First-principles data

[r²SCAN] Fe7Pb in I4/mmm: density of states within about 0.2 eV of the Fermi level = 0.564 states/eV per atom, spin polarisation near the Fermi level = -41.15 %, shear modulus (Hill average) = 43.56 GPa, Young's modulus (Hill average) = 118.2 GPa, elastic constant C11 = 208.6 GPa, elastic constant C12 = 79.52 GPa
[PET-OMAD-S+D3(BJ) (machine-learned potential)] ScSiTe₃ in P3̄1m: shear modulus (Hill average) = 23.71 GPa, Young's modulus (Hill average) = 58.92 GPa, elastic constant C11 = 83.94 GPa, elastic constant C12 = 18.06 GPa, elastic constant C13 = 22.93 GPa, elastic constant C33 = 53.01 GPa
[MS-B86bl] PtNb₂Te₆ in C2/m: calculated band gap = 0.00 eV
[SevenNet-0 (machine-learned potential)] PbSnS₃ in Pm3̄m, at 12 GPa: shear modulus (Hill average) = 39.67 GPa, Young's modulus (Hill average) = 105.5 GPa, elastic constant C11 = 204.3 GPa, elastic constant C12 = 53.12 GPa, elastic constant C44 = 24.97 GPa, Poisson's ratio (Hill average) = 0.330